Relaxed structures from a DFT study of the etch step (*Si)3SiBr + H2O(g) → (*Si)3Si(OH) + HBr(g) (H2O replacing Br) on Si(111), with one Br on each top Si atom

They can include metastable forms, forms that only their symmetry keeps from distorting, and reference structures, such as a clean host or a free molecule. Many lattices were held, and may come from another functional. Learned potentials proposed many of the starting structures, and made any amorphous part.

A slab (9 Br, 11 H, 1 O and 54 Si atoms), relaxed in r2SCAN+rVV10 with the first 27 atoms held:
75
Lattice="11.531 0 0 -5.7655 9.9861 0 0 0 27.5" pbc="T T F"
H 1.922 1.11 6
H 5.765 1.11 6
H 9.609 1.11 6
H 0 4.438 6
H 3.844 4.438 6
H 7.687 4.438 6
H -1.922 7.767 6
H 1.922 7.767 6
H 5.766 7.767 6
Si 1.922 1.11 7.496
Si 5.765 1.11 7.496
Si 9.609 1.11 7.496
Si 0 4.438 7.496
Si 3.844 4.438 7.496
Si 7.687 4.438 7.496
Si -1.922 7.767 7.496
Si 1.922 7.767 7.496
Si 5.766 7.767 7.496
Si 0 0 8.28
Si 3.844 0 8.28
Si 7.687 0 8.28
Si -1.922 3.329 8.28
Si 1.922 3.329 8.28
Si 5.766 3.329 8.28
Si -3.844 6.657 8.28
Si 0 6.657 8.28
Si 3.844 6.657 8.28
Si -0.001 0.004 10.627
Si 3.848 0.009 10.629
Si 7.69 0.001 10.623
Si -1.919 3.325 10.628
Si 1.923 3.329 10.633
Si 5.766 3.337 10.63
Si 0.012 6.657 10.63
Si 3.853 6.653 10.63
Si 7.677 6.651 10.615
Si 0.004 2.22 11.431
Si 3.847 2.229 11.429
Si 7.686 2.218 11.407
Si 1.935 5.544 11.43
Si 5.768 5.548 11.441
Si -1.924 5.554 11.377
Si -3.84 8.87 11.38
Si 0.005 8.879 11.407
Si 3.843 8.875 11.406
Si -1.974 5.553 13.715
Si -3.867 8.83 13.718
Si -0.002 2.217 13.8
Si 3.844 2.216 13.791
Si 7.683 2.216 13.758
Si 1.924 5.546 13.793
Si 5.675 5.493 13.801
Si -0.006 8.871 13.76
Si 3.842 8.871 13.757
Si 1.919 1.038 14.496
Si 5.766 1.1 14.52
Si 9.601 1.102 14.527
Si 7.656 4.439 14.509
Si -0.063 4.472 14.49
Si 5.752 7.734 14.511
Si -1.932 7.761 14.503
Si 1.917 7.768 14.52
Si 3.769 4.39 14.747
O 2.299 3.526 15.925
H 2.604 2.808 16.524
H 1.794 4.142 16.504
Br 7.868 4.407 16.725
Br -1.886 7.78 16.729
Br 5.82 7.931 16.728
Br 1.96 0.763 16.759
Br 5.764 1.14 16.753
Br 9.617 1.111 16.757
Br -0.266 4.637 16.757
Br 4.552 4.838 16.847
Br 1.952 7.744 16.753

A slab (9 Br, 11 H, 1 O and 54 Si atoms), relaxed in r2SCAN+rVV10 with the first 27 atoms held:
75
Lattice="11.531 0 0 -5.7655 9.9861 0 0 0 27.5" pbc="T T F"
H 1.922 1.11 6
H 5.765 1.11 6
H 9.609 1.11 6
H 0 4.438 6
H 3.844 4.438 6
H 7.687 4.438 6
H -1.922 7.767 6
H 1.922 7.767 6
H 5.766 7.767 6
Si 1.922 1.11 7.496
Si 5.765 1.11 7.496
Si 9.609 1.11 7.496
Si 0 4.438 7.496
Si 3.844 4.438 7.496
Si 7.687 4.438 7.496
Si -1.922 7.767 7.496
Si 1.922 7.767 7.496
Si 5.766 7.767 7.496
Si 0 0 8.28
Si 3.844 0 8.28
Si 7.687 0 8.28
Si -1.922 3.329 8.28
Si 1.922 3.329 8.28
Si 5.766 3.329 8.28
Si -3.844 6.657 8.28
Si 0 6.657 8.28
Si 3.844 6.657 8.28
Si 7.688 0 10.628
Si -1.922 3.329 10.628
Si 1.921 3.328 10.623
Si 5.766 3.327 10.626
Si -0.005 6.664 10.626
Si 3.848 6.658 10.624
Si 7.683 6.652 10.634
Si -5.763 9.983 10.627
Si -1.924 9.985 10.63
Si 0.001 2.217 11.409
Si 3.844 2.22 11.406
Si 7.688 2.218 11.412
Si -1.92 5.547 11.419
Si 5.76 5.541 11.424
Si 1.921 5.552 11.387
Si -3.844 8.872 11.422
Si 0.001 8.881 11.42
Si 3.846 8.876 11.413
Si 1.928 5.553 13.728
Si 0.002 2.212 13.762
Si 3.843 2.229 13.754
Si 7.686 2.216 13.764
Si -1.923 5.547 13.778
Si 5.753 5.536 13.784
Si -3.848 8.869 13.781
Si -0.001 8.882 13.779
Si 3.849 8.874 13.768
Si 1.931 1.109 14.522
Si 5.758 1.119 14.533
Si 9.61 1.108 14.531
Si 0.017 4.439 14.504
Si 7.687 4.434 14.532
Si -1.919 7.767 14.543
Si 1.924 7.763 14.522
Si 5.762 7.755 14.547
Si 3.822 4.441 14.565
O 3.789 4.482 16.222
H 2.915 4.397 16.632
Br 0.152 4.441 16.745
Br 1.964 7.729 16.75
Br 9.625 1.12 16.755
Br 1.97 1.154 16.751
Br 5.742 1.185 16.758
Br 7.68 4.439 16.757
Br 5.751 7.711 16.771
Br -1.903 7.762 16.767
H 4.74 4.394 17.951
Br 4.818 4.33 19.381

A slab (9 Br, 11 H, 1 O and 54 Si atoms), relaxed in r2SCAN+rVV10 with the first 27 atoms held:
75
Lattice="11.531 0 0 -5.7655 9.9861 0 0 0 27.5" pbc="T T F"
H 1.922 1.11 6
H 5.765 1.11 6
H 9.609 1.11 6
H 0 4.438 6
H 3.844 4.438 6
H 7.687 4.438 6
H -1.922 7.767 6
H 1.922 7.767 6
H 5.766 7.767 6
Si 1.922 1.11 7.496
Si 5.765 1.11 7.496
Si 9.609 1.11 7.496
Si 0 4.438 7.496
Si 3.844 4.438 7.496
Si 7.687 4.438 7.496
Si -1.922 7.767 7.496
Si 1.922 7.767 7.496
Si 5.766 7.767 7.496
Si 0 0 8.28
Si 3.844 0 8.28
Si 7.687 0 8.28
Si -1.922 3.329 8.28
Si 1.922 3.329 8.28
Si 5.766 3.329 8.28
Si -3.844 6.657 8.28
Si 0 6.657 8.28
Si 3.844 6.657 8.28
Si 0.001 0 10.626
Si 3.844 0 10.627
Si 7.688 0 10.627
Si -1.922 3.329 10.627
Si 1.923 3.329 10.627
Si 5.766 3.328 10.626
Si -3.843 6.656 10.627
Si 0.001 6.657 10.628
Si 3.844 6.657 10.627
Si 0.001 2.219 11.41
Si 3.844 2.218 11.412
Si 7.688 2.219 11.411
Si -1.921 5.547 11.412
Si 1.924 5.547 11.412
Si 5.767 5.547 11.41
Si -3.842 8.875 11.41
Si 0.001 8.876 11.412
Si 3.845 8.876 11.412
Si 0.003 2.219 13.763
Si 3.845 2.219 13.765
Si 7.686 2.218 13.764
Si -1.921 5.546 13.766
Si 1.924 5.546 13.765
Si 5.766 5.545 13.763
Si -3.84 8.875 13.763
Si 0.001 8.876 13.766
Si 3.845 8.872 13.767
Si 1.924 1.107 14.529
Si 5.766 1.108 14.534
Si 9.61 1.108 14.521
Si 0.002 4.437 14.531
Si 3.845 4.437 14.534
Si 7.689 4.437 14.531
Si -1.919 7.765 14.532
Si 1.922 7.764 14.533
Si 5.77 7.764 14.526
Br 1.921 1.105 16.754
Br 5.768 1.107 16.756
Br 9.599 1.131 16.753
Br 0.003 4.439 16.755
Br 3.842 4.441 16.756
Br 7.685 4.439 16.755
Br 5.768 7.749 16.753
Br -1.923 7.767 16.756
Br 1.912 7.762 16.76
H 3.848 8.906 18.495
O 3.83 8.786 19.452
H 4.475 9.418 19.782

A slab (9 Br, 11 H, 1 O and 54 Si atoms), relaxed in r2SCAN+rVV10 with the first 27 atoms held:
75
Lattice="11.531 0 0 -5.7655 9.9861 0 0 0 27.5" pbc="T T F"
H 1.922 1.11 6
H 5.765 1.11 6
H 9.609 1.11 6
H 0 4.438 6
H 3.844 4.438 6
H 7.687 4.438 6
H -1.922 7.767 6
H 1.922 7.767 6
H 5.766 7.767 6
Si 1.922 1.11 7.496
Si 5.765 1.11 7.496
Si 9.609 1.11 7.496
Si 0 4.438 7.496
Si 3.844 4.438 7.496
Si 7.687 4.438 7.496
Si -1.922 7.767 7.496
Si 1.922 7.767 7.496
Si 5.766 7.767 7.496
Si 0 0 8.28
Si 3.844 0 8.28
Si 7.687 0 8.28
Si -1.922 3.329 8.28
Si 1.922 3.329 8.28
Si 5.766 3.329 8.28
Si -3.844 6.657 8.28
Si 0 6.657 8.28
Si 3.844 6.657 8.28
Si 0.001 -0.001 10.626
Si 3.844 0.001 10.626
Si 7.687 0 10.627
Si -1.921 3.328 10.628
Si 1.922 3.328 10.627
Si 5.767 3.327 10.627
Si -3.843 6.656 10.627
Si 0 6.657 10.628
Si 3.844 6.657 10.627
Si 0.001 2.218 11.411
Si 3.845 2.219 11.412
Si 7.689 2.218 11.413
Si -1.922 5.547 11.413
Si 1.923 5.547 11.412
Si 5.767 5.545 11.41
Si -3.841 8.876 11.408
Si 0 8.877 11.41
Si 3.844 8.876 11.411
Si 0.002 2.217 13.766
Si 3.845 2.22 13.766
Si 7.69 2.218 13.768
Si -1.921 5.547 13.767
Si 1.923 5.545 13.766
Si 5.769 5.546 13.762
Si -3.838 8.877 13.759
Si 0.001 8.877 13.764
Si 3.848 8.874 13.766
Si 1.925 1.108 14.531
Si 5.767 1.109 14.531
Si 9.612 1.106 14.532
Si 0.001 4.435 14.531
Si 3.847 4.44 14.531
Si 7.689 4.437 14.534
Si -1.919 7.766 14.532
Si 1.924 7.766 14.525
Si 5.773 7.766 14.522
Br 5.782 7.763 16.746
Br 1.924 1.1 16.755
Br 5.765 1.112 16.755
Br 9.613 1.114 16.762
Br -0.001 4.431 16.756
Br 3.844 4.432 16.759
Br 7.682 4.444 16.759
Br -1.927 7.766 16.757
Br 1.892 7.769 16.754
H 3.837 7.086 18.983
H 3.894 8.599 18.957
O 4.028 7.846 19.543

A slab (9 Br, 11 H, 1 O and 54 Si atoms), relaxed in r2SCAN+rVV10 with the first 27 atoms held:
75
Lattice="11.531 0 0 -5.7655 9.9861 0 0 0 27.5" pbc="T T F"
H 1.922 1.11 6
H 5.765 1.11 6
H 9.609 1.11 6
H 0 4.438 6
H 3.844 4.438 6
H 7.687 4.438 6
H -1.922 7.767 6
H 1.922 7.767 6
H 5.766 7.767 6
Si 1.922 1.11 7.496
Si 5.765 1.11 7.496
Si 9.609 1.11 7.496
Si 0 4.438 7.496
Si 3.844 4.438 7.496
Si 7.687 4.438 7.496
Si -1.922 7.767 7.496
Si 1.922 7.767 7.496
Si 5.766 7.767 7.496
Si 0 0 8.28
Si 3.844 0 8.28
Si 7.687 0 8.28
Si -1.922 3.329 8.28
Si 1.922 3.329 8.28
Si 5.766 3.329 8.28
Si -3.844 6.657 8.28
Si 0 6.657 8.28
Si 3.844 6.657 8.28
Si 0.001 0 10.626
Si 3.844 0 10.627
Si 7.688 0 10.627
Si -1.921 3.328 10.627
Si 1.923 3.328 10.627
Si 5.766 3.328 10.627
Si -3.844 6.658 10.626
Si 0.001 6.657 10.628
Si 3.844 6.657 10.627
Si 0.001 2.218 11.411
Si 3.845 2.218 11.412
Si 7.689 2.219 11.411
Si -1.922 5.547 11.41
Si 1.924 5.547 11.412
Si 5.767 5.547 11.41
Si -3.843 8.876 11.411
Si 0.001 8.876 11.412
Si 3.845 8.876 11.411
Si 0.002 2.215 13.765
Si 3.846 2.218 13.766
Si 7.689 2.218 13.764
Si -1.923 5.548 13.763
Si 1.926 5.548 13.766
Si 5.767 5.548 13.763
Si -3.843 8.876 13.764
Si 0.001 8.877 13.765
Si 3.845 8.876 13.764
Si 1.925 1.108 14.533
Si 5.769 1.108 14.531
Si 9.61 1.108 14.53
Si 0.001 4.437 14.518
Si 3.848 4.437 14.531
Si 7.689 4.436 14.53
Si -1.92 7.767 14.53
Si 1.923 7.767 14.531
Si 5.767 7.767 14.529
Br 1.926 1.101 16.759
Br 5.771 1.108 16.754
Br 9.615 1.11 16.755
Br -0.026 4.447 16.75
Br 3.859 4.435 16.758
Br 7.684 4.437 16.755
Br -1.924 7.771 16.755
Br 1.926 7.766 16.757
Br 5.766 7.766 16.754
H 1.91 3.385 18.501
O 2.018 3.267 19.452
H 1.481 3.965 19.84

A slab (8 Br, 10 H, 1 O and 54 Si atoms), relaxed in r2SCAN+rVV10 with the first 27 atoms held:
73
Lattice="11.531 0 0 -5.7655 9.9861 0 0 0 27.5" pbc="T T F"
H 1.922 1.11 6
H 5.765 1.11 6
H 9.609 1.11 6
H 0 4.438 6
H 3.844 4.438 6
H 7.687 4.438 6
H -1.922 7.767 6
H 1.922 7.767 6
H 5.766 7.767 6
Si 1.922 1.11 7.496
Si 5.765 1.11 7.496
Si 9.609 1.11 7.496
Si 0 4.438 7.496
Si 3.844 4.438 7.496
Si 7.687 4.438 7.496
Si -1.922 7.767 7.496
Si 1.922 7.767 7.496
Si 5.766 7.767 7.496
Si 0 0 8.28
Si 3.844 0 8.28
Si 7.687 0 8.28
Si -1.922 3.329 8.28
Si 1.922 3.329 8.28
Si 5.766 3.329 8.28
Si -3.844 6.657 8.28
Si 0 6.657 8.28
Si 3.844 6.657 8.28
Si 3.846 -0.001 10.628
Si 7.691 0 10.629
Si -1.918 3.328 10.628
Si 1.925 3.327 10.623
Si 5.769 3.329 10.625
Si -0.004 6.659 10.626
Si 3.849 6.658 10.624
Si 7.686 6.652 10.634
Si -5.76 9.984 10.625
Si 0.005 2.218 11.406
Si 3.847 2.221 11.405
Si 7.691 2.219 11.413
Si -1.919 5.543 11.42
Si 5.762 5.54 11.423
Si 1.925 5.55 11.392
Si -3.84 8.873 11.417
Si 0.004 8.878 11.414
Si 3.85 8.877 11.409
Si 1.937 5.547 13.734
Si 0.006 2.214 13.759
Si 3.846 2.237 13.755
Si 7.688 2.22 13.767
Si -1.923 5.544 13.781
Si 5.752 5.538 13.782
Si -3.843 8.872 13.775
Si 0.006 8.881 13.772
Si 3.85 8.874 13.764
Si 1.939 1.111 14.516
Si 5.76 1.117 14.524
Si 9.613 1.109 14.525
Si 0.021 4.44 14.502
Si 7.682 4.438 14.537
Si -1.914 7.767 14.535
Si 1.928 7.76 14.517
Si 5.768 7.758 14.537
Si 3.83 4.442 14.588
O 3.852 4.485 16.232
Br 1.978 1.154 16.749
Br 0.143 4.438 16.744
H 3.009 4.361 16.688
Br 1.967 7.728 16.746
Br 5.756 1.147 16.75
Br 9.633 1.118 16.751
Br 7.666 4.439 16.763
Br 5.766 7.735 16.763
Br -1.899 7.756 16.76
